Simulation summary

We ran HSE06 hybrid DFT on the (110) BiAsSe surface (Pnma) (film 3.5 angstroms in thickness) and found that its electron affinity is 4.53 eV.

We ran DFT (PBEsol) on the (100) RbKSc2As2O surface (I4mm) (film 4.3 angstroms in thickness) and found that its electron affinity is 1.53 eV.

When the (11-20) HgAsP surface (P3m1) (film 7.0 angstroms in thickness) is calculated with mBEEF, the electron affinity is 4.68 eV.

We ran HSE06 hybrid DFT on the (001) surface of SrCuInS3 (P21/m) (8.1 Å film) and found that its electron affinity is 4.04 eV.

When a (110) film of Cs2Ga2As2O (about 8 Å thick, orientation given in the ordered crystal's axes, with thallium in place of the outermost cesium) is calculated with TASK, the electron affinity is 2.30 eV.

When the (100) surface of HfAuN (I4/mmm) (3.9 Å film) is calculated with DFT (PBEsol), the electron affinity is 4.10 eV.

We ran DFT (PBEsol) on the (11-20) surface of cadmium mercury oxide Cd2HgO3 (R-3m) (film 5.1 angstroms in thickness) and found that its electron affinity is 4.73 eV.

We ran DFT (PBEsol) on the (10-10) surface of indium nickel fluoride InNiF6 (R-3) (film 4.4 angstroms in thickness) and found that its electron affinity is 8.36 eV.